Calculated properties

optPBE-vdW predicts that Pt3Cu(11-20) [No. 166] (film 5.4 angstroms in thickness) has a DOS near EF (about ±0.2 eV) of 1.644 states/eV per atom.
r²SCAN+SOC predicts that Pt2GaSi [No. 11] has a DOS near EF (about ±0.2 eV) of 0.207 states/eV per atom.
HISS+SOC gives La2NiAl4Ge2(100) [No. 139] (film 8.5 angstroms in thickness) a DOS near EF (about ±0.2 eV) of 0.374 states/eV per atom.
vdW-DF-C09 gives Y5Zn(110) [No. 123] (film 10.0 angstroms in thickness) a DOS near EF (about ±0.2 eV) of 1.512 states/eV per atom.